First-principles data

* LaPdPt (Cmcm): r²SCAN interband imaginary permittivity ε″ at 3 eV 14, interband imaginary permittivity ε″ at 5 eV 8.9
* CuFeCl<sub>4</sub> (P-42c, no. 112): r2SCAN+U+rVV10 shifted to the HSE06 gap RI at 589 nm (polarization ⊥ c) 3.32, n (E ∥ c, λ = 589 nm) 4.64